Calculated properties

(10-10)-oriented AuIn surface (space group P63/mmc), 11.2 Å thick film by r2SCAN → WF 4.08 eV
(001)-oriented KHSe3 surface (space group P-1), 6.3 Å thick film by HSEsol → calculated minimum direct band gap 2.370 eV
(110)-oriented ordered InTe0.5S0.5 surface (space group Pmn21), 15.6 Å thick film by r2SCAN → conduction band minimum below the vacuum level 4.09 eV
NiSn2 (space group Pnma) by PBEsol → electronic density of states near the Fermi level (within about 0.4 eV) 0.488 states/eV per atom, Voigt–Reuss–Hill shear modulus 26.92 GPa, E_VRH 72.44 GPa, VRH Poisson's ratio 0.346, vL (polycrystal) 3.693 km s⁻¹, transverse elastic wave velocity in the polycrystal 1.794 km s⁻¹
(001)-oriented Ba2Pb surface (space group Pnma), 10.6 Å thick film by r2SCAN → surface energy 0.66 J/m²
GeSiN2O (space group Pmm2), P substituting for N (next to 1 Ge and 2 Si), 1 in 16 by HSE06 → calculated max. energy gap near EF 4.577 eV, calculated E_LUMO − E_HOMO 4.577 eV
ordered Sn0.2Ge0.8 (space group I41/a), Ga incorporated on the Sn sublattice, 1 of 6 replaced by r²SCAN+SOC → energy of substitution -0.04 eV
In5GaP2Sb4 (space group Cm) by HSE06 → electronic density of states near the Fermi level (within about 0.4 eV) 0.037 states/eV per atom